crystal & space group & system & functional & remark & result \\
\hline
Au6GeBi2 & P-3m1 & - & PET-OMat-S (machine-learned potential) & doubtful: it relaxed to a cell whose proportions differ from the given one's by over 8% & lowest optical phonon at the zone centre (negative if imaginary) 15.50 cm⁻¹ \\
FeCoPt5Ni3 & Cm & - & GGA-PBEsol & - & mean distance from Co to its 12 nearest neighbours 2.633 Å; mean distance from Fe to its 12 nearest neighbours 2.642 Å \\
TiV3Ru2Si4 & Amm2 & - & GGA-PBEsol & - & formation energy -0.6 eV per atom \\
Sc4ZrRh5 & P4/mmm & (110) surface, 6.8 Å film & HSE06 hybrid DFT & - & calculated band gap 0.0 eV \\
Zr4TeSe3 & Pmm2 & - & HSE06 hybrid DFT & - & transverse speed of sound in a polycrystal 3.214 km/s; elastic Debye temperature 387.0 K \\
Nb3Al2C (001) & P4132 & 7.1 Å thick film & GGA-PBEsol & - & calculated band gap 0.0 eV \\
KSnFI2 & P21/m & sheet, 2 layers & r2SCAN+rVV10 & - & hole mass (harmonic mean over directions) 0.812 m_e \\
GeP & - & sheet & r2SCAN meta-GGA & - & ionization potential 6.0 eV \\
RhSn4 & Ccce & - & r2SCAN meta-GGA & - & volume 23 Å³ per atom \\
HfRh6Si4 & P-6m2 & neutral Rh-on-Si antisite (9-fold site), 33-atom cell & HSE06 hybrid DFT & - & density of states within about 0.4 eV of the Fermi level 0.382 states/eV per atom \\
Ba4Bi2S & C2/m & neutral vacant S site, vs. pure elements, 28 atoms/cell & AM05 & doubtful: it includes the strain energy of another functional's geometry & formation energy 4.9 eV \\
Li2B2S5 & Cmcm & Sb substituting for S (site 1 of 3), 1 in 30 & HSE06 hybrid DFT & - & lattice constant a 15.96 Å; lattice constant b 6.662 Å; lattice constant c 6.945 Å; mean distance from the doped site to its 2 nearest neighbours 2.205 Å; change in volume per atom 2.014 % \\